Simulation summary

formula, space group, system, method, remark, result
2H-aluminium nitride, -, "Si substituting for N (SiN), in its lowest form at each charge", HSE, not checked against measurements, "lowest of the three principal elastic dipole components, charge -1, Fermi level pinned to the VBM (positive = lattice dilation) 18.8 eV; intermediate principal value of the force dipole tensor (elastic dipole, positive for dilation of the crystal) in the -1 charge state, EF at the valence band top 30.4 eV; largest principal elastic dipole component, q = -1, Fermi level referenced to and set at the VBM (positive sign for lattice dilation) 30.4 eV"
diamond cubic elemental silicon, Fd-3m, "O-F pair (O_{i}–F_{i}), in its lowest form at each charge", DD-r2SCAN, -, "lowest of the three principal elastic dipole components, charge +1, Fermi level pinned to the VBM (positive = lattice dilation) 6.2 eV; intermediate principal value of the force dipole tensor (elastic dipole, positive for dilation of the crystal) in the +1 charge state, EF at the valence band top 13.4 eV; largest principal elastic dipole component, q = +1, Fermi level referenced to and set at the VBM (positive sign for lattice dilation) 19.6 eV"
indium gallium zinc oxide (InGaZnO4), P2/m, "Zn-Sn pair (ZnGa–SnIn), with its cations ordered, in its lowest form at each charge", HSE, not checked against measurements, "minimum principal component of the elastic dipole tensor for q = 0 (positive = expansive) -0.2 eV; P2 (q = 0), elastic dipole tensor eigenvalue with P1 ≤ P2 ≤ P3 (positive for expansion) 1.1 eV; highest principal component of the elastic dipole tensor, P_max (charge state 0, positive for expansion of the host) 3.0 eV"
4H-carborundum, -, "Ru interstitial defect (Ru_{i}), in its lowest form at each charge", HSE, not checked against measurements, "lowest of the three principal elastic dipole components, charge +2, Fermi level pinned to the VBM (positive = lattice dilation) 5.6 eV; intermediate principal value of the force dipole tensor (elastic dipole, positive for dilation of the crystal) in the +2 charge state, EF at the valence band top 21.0 eV; largest principal elastic dipole component, q = +2, Fermi level referenced to and set at the VBM (positive sign for lattice dilation) 21.0 eV"